Calculated properties

formula & space group & system & functional & result \\
\hline
Pb$_{2}$SSe & - & atomically thin sheet, ε$_{biax}$ = -1.6% in plane & PBEsol & mean NN distance 2.732 Å; out-of-plane distance between the outermost atoms 2.818 Å; smallest first-neighbour distance of sulfur 2.680 Å; longest S–X distance (X = first-shell neighbor) 2.963 Å \\
Ni$_{2}$AuIn & P4/mmm & (100)-plane biaxial strain: +1.5%, cell clamped out of plane & r2SCAN & mean NN distance 2.707 Å; smallest first-neighbour distance of indium 2.707 Å; longest In–X distance (X = first-shell neighbor) 2.856 Å \\